DFT results

crystal	space group	system	theory	remark	density of states within about 0.2 eV of the Fermi level [states/eV per atom]
ZrBaPI	R3m	-2.4% biaxial strain parallel to (10-10)	revTPSS	doubtful	0.321